Computed values

DFT-HSE06 predicts that Ca3Pt3NiPd2Ge6 (F222) (remark: doubtful: it includes the strain energy of another functional's geometry) has a ΔEf of -0.78 eV atom⁻¹.

DFT-r2SCAN gives TiMnGaC (P6_3mc) (remark: doubtful) a G_VRH of 93.20 GPa, a Hill-averaged Young's modulus of 217.8 GPa, a second-order elastic constant C11 of 192.1 GPa, a second-order elastic constant C12 of 22.85 GPa, a second-order elastic constant C13 of 81.77 GPa and a second-order elastic constant C33 of 274.9 GPa.

BLYP predicts that neutral Ga_P in Ga3AlPAs3 (Pmm2) (32 atoms per supercell, pure elements as reference) (remark: doubtful: it includes the strain energy of another functional's geometry) has an E_f of 2.90 eV.

DFT-PBEsol predicts that the (100) surface of Sc5PSe4 (I4/m) (8.5 Å film) has a density of states N(E) averaged over approximately EF ± 0.2 eV of 0.511 states/eV per atom.

PET-OMAD-S (machine-learned potential) predicts that Ti4N3 (I4/mmm) has a second-order elastic constant C44 of 100.7 GPa and a Voigt-Reuss-Hill Poisson ratio ν_VRH of 0.263.

HSE06+D3 gives Sc2Se3 (scandium(III) selenide) (P-3m1) a volume of 24.9 Å³/atom.

DFT-PBEsol gives the (10-11) surface of Mg3Ga (R-3m) (10.4 Å film) (remark: doubtful: the cells may differ in a second way, such as a distortion that only some of them made, so their differences needn't come from the stated change) a density of states N(E) averaged over approximately EF ± 0.2 eV of 0.344 states/eV per atom.

DFT-PBEsol predicts that the (100) surface of Rb2TiCl4Br2 (I4/mmm) (10.7 Å film) has a VBM depth below vacuum of 6.67 eV.

rVV10 predicts that HfTi2TaS2Te5Se (Pm) has a calculated Eg of 0.00 eV.

HISS gives the (100) surface of Au3Ag2In (Pmmn) (4.8 Å film) (remark: doubtful: it includes the strain energy of another functional's geometry) a γ_surf of 0.75 J/m^2.

DFT-PBEsol gives Y2Ni3 (Cmce) (remark: without LO-TO splitting) a highest Γ-point phonon frequency of 281 1/cm.

DFT-HSE06 predicts that neutral Sn_In in InSn2Se4 (I-42d) (cell size N_atoms = 28) has a density of states N(E) averaged over approximately EF ± 0.4 eV of 0.271 states/eV per atom.

DFT-HSE06 predicts that a (110) slab of Rh3Cu7 (C2/m) (3.5 Å thick film) has an E_vac − EF of 4.61 eV.

DFT-r2SCAN gives Al substituting for Zn (site 4 of 7) in CdZn7S8 (Pm) (1 in 14) an a-axis length of 6.715 Å, a length of lattice vector b of 3.855 Å, a lattice constant c of 12.63 Å, an average of the 4 shortest interatomic distances from the doping site of 2.296 Å and a relative change in volume per atom of 0.880 %.

DFT (LDA) gives the (0001) surface of Cr3C2 (R-3c) (4.5 Å film) a magnetic moment of 0.31 μ_B/atom.

PBEsol+DMFT predicts that the (111) surface of Ti6Ga2C (Fm-3m) (14.0 Å film) has a max. long-lived d moment (PM state) of 0.358 μB, a max. d-shell μ_inst of 1.640 μB and a m*/m_band of 1.262.

DFT-r2SCAN gives Cd substituting for Al (4-fold site) in CaAl2SiO6 (Cc) (1 in 8) a total magnetization of the cell of 1 μB and a maximum site-projected spin moment of 0.435 μB.

SCAN predicts that neutral V_La (next to 3 P and 3 S) in La8P4S3 (C2/m) (30 atoms per supercell, pure elements as reference) (remark: doubtful: it includes the strain energy of another functional's geometry) has an E_f of 4.22 eV.

DFT-PBEsol gives neutral Hf_i in Zr3HfO8 (Pmm2) (24 atoms per supercell, pure elements as reference) (remark: doubtful) an E_f of 2.57 eV.

DFT-HSE06 predicts that TiWMo2Co12 (P-6m2) has a density of states N(E) averaged over approximately EF ± 0.4 eV of 0.455 states/eV per atom.

DFT (LDA) predicts that a (101) slab of Sr4IrAu (P4/mmm) (4.2 Å thick film) has an E_vac − EF of 1.41 eV.

SevenNet-0 (machine-learned potential) gives GdMnSb2O8 (P2) a highest zone-center phonon frequency of the computed cell of 655.6 1/cm.

DFT-r2SCAN gives a (10-10) slab of Co3Pd (P6_3/mmc) (8.9 Å thick film) a magnetic moment of 1.55 μ_B/atom.

DFT-r2SCAN predicts that neutral V_Sn (next to 1 Ag and 6 Au) in Au5Ag3In6Sn2 (Pmm2) (cell size N_atoms = 32) (remark: doubtful) has a density of states N(E) averaged over approximately EF ± 0.4 eV of 0.345 states/eV per atom.

HSE03 gives InSb-IV (Cmcm) a density of states N(E) averaged over approximately EF ± 0.4 eV of 0.293 states/eV per atom.

PBEsol+DMFT predicts that Hf8FeCoZn2 (I4/mmm) has a max. long-lived d moment (PM state) of 0.551 μB, a max. d-shell μ_inst of 1.722 μB and a m*/m_band of 1.516.

DFT (LDA) predicts that TaPt8 (I4/mmm) (remark: doubtful: it includes the strain energy of another functional's geometry) has a ΔEf of -0.41 eV atom⁻¹.

TM gives a (110)-oriented film of W2IrRh (around 8 angstroms thick, outermost rhodium swapped out for copper) an E_vac − EF of 4.58 eV.

AM05 gives a (11-20) slab of Ba5Sr2Au2 (P-3m1) (4.5 Å thick film) (remark: doubtful: it includes the strain energy of another functional's geometry) a γ_surf of 0.61 J/m^2.

DFT-PBEsol predicts that a (10-10)-oriented film of ZrTiMn4 (with a thickness of about 12 Å) has a density of states N(E) averaged over approximately EF ± 0.2 eV of 1.288 states/eV per atom.

DFT-r2SCAN predicts that neutral V_Zr in CaZr2Zn6 (P6/mmm) (cell size N_atoms = 27) has a density of states N(E) averaged over approximately EF ± 0.4 eV of 0.652 states/eV per atom.

DFT-PBEsol predicts that neutral V_Np in NpAs2 (neptunium diarsenide) (P4/nmm) (cell size N_atoms = 24) has a density of states N(E) averaged over approximately EF ± 0.4 eV of 1.828 states/eV per atom, a spin polarisation near the Fermi level of 66.93 % and a maximum site-projected spin moment of 2.709 μB.